First-principles data

r2SCAN+rVV10//rev-vdW-DF2 gives the reaction Rh(acac)(cod)* → Rh(cyclo[CCH2CH2CHCHCH2CH2CH])(acac)* + H* on Rh(211) precovered with 1.1 acac per nm² (1.78 nm² cell, acac: acetylacetonate, cod: 1,5-cyclooctadiene) (remark: the same calculation in rev-vdW-DF2 missed its lab check on clean surfaces' barriers; the clean surface was searched harder than the layer; the slab's lower magnetic state isn't used) a difference in gas-referenced transition-state energy between the covered and clean surfaces (covered − clean) of 0.06 eV.
RPBE//rev-vdW-DF2 predicts that the HCOOH* → CHOH* + O* step on the (10-15) facet of Ru precovered with 2.2 TMM per nm² (1.35 nm² cell, tmm: trimethylenemethane) (remark: the layer has a lower arrangement that the search missed; counts from the reactant's rearranged layer; the search may have missed a lower arrangement of the layer) has a difference in gas-referenced transition-state energy between the covered and clean surfaces (covered − clean) of -0.01 eV.
RPBE//rev-vdW-DF2 predicts that CH3CH2I(a) → CH2CH2I(a) + H(a) on the Mo(110) surface with a preadsorbed bromine density of 5.3 atoms/nm² (supercell area of 1.12 nm²) (remark: the layer rearranges into a higher form than its reference, and a lower one may exist; the clean surface's value is doubtful; the saddle is mainly another motion than the bond's breaking; further bonds break past the saddle; the top lies below the separated reactants or products) has a difference in gas-referenced transition-state energy between the covered and clean surfaces (covered − clean) of 0.99 eV.
rev-vdW-DF2 gives CH3OH(ads) → CH3O(ads) + H(ads) on MeCp-covered Ir(211) (1.6 MeCp/nm²) (supercell area of 1.82 nm²) (remark: this method missed its lab check on clean surfaces' barriers; the clean surface's cell may differ in width) a difference in gas-referenced transition-state energy between the covered and clean surfaces (covered − clean) of 0.01 eV.